thermal ALD of TiSi2 on Si-terminated C49-TiSi2(021) (axes a < c < b) from Ti(N(CH3)2)3Cp, then SiH2Cl2, doses: 10 Pa for 2 s then 100 Pa for 10 s, with 5 s purges
functional: a mean-field microkinetic model on optB88-vdW//rev-vdW-DF2 (worse than guessing on published processes)
remark: this model missed its lab check; the model has no sink for the precursor's carbon, so any that stays limits growth; some by-products' volatility is assumed; no growth of TiSi2, with solid SiC favoured; that may be false, as this functional puts deposition too far uphill
net per-cycle Si growth at 400 °C: 0.00 atoms/nm²
net per-cycle Ti growth at 400 °C: 0.00 atoms/nm²

thermal ALD of ZrSi2 on Si-terminated ZrSi2(021) (axes c < a < b) from Zr(CH3)2Cp2, then Si2H6, doses: 10 Pa for 2 s then 100 Pa for 10 s, with 5 s purges
functional: a mean-field microkinetic model on optB88-vdW//rev-vdW-DF2 (worse than guessing on published processes)
remark: this model missed its lab check; the model has no sink for the precursor's carbon, so any that stays limits growth; no growth of ZrSi2, with solid SiC favoured; that may be false, as this functional puts deposition too far uphill
net per-cycle Si growth at 100 °C: 0.00 atoms/nm²
net per-cycle Zr growth at 100 °C: 0.00 atoms/nm²
net per-cycle Si growth at 200 °C: 0.00 atoms/nm²
net per-cycle Zr growth at 200 °C: 0.00 atoms/nm²
net per-cycle Si growth at 300 °C: 0.00 atoms/nm²
net per-cycle Zr growth at 300 °C: 0.00 atoms/nm²

sequential thermal exposure of Si/Ti-terminated Ti5Si3(0001) to Ti(N(CH3)2)4 and then Si3H8 for Ti5Si3 ALD, doses: 10 Pa for 2 s then 100 Pa for 10 s, with 5 s purges
functional: a mean-field microkinetic model on optB88-vdW//rev-vdW-DF2 (worse than guessing on published processes)
remark: this model missed its lab check; the model has no sink for the precursor's carbon, so any that stays limits growth; no growth of Ti5Si3, with solid TiH2 favoured; that may be false, as this functional puts deposition too far uphill
net per-cycle Si growth at 100 °C: 0.00 atoms/nm²
net per-cycle Ti growth at 100 °C: 0.00 atoms/nm²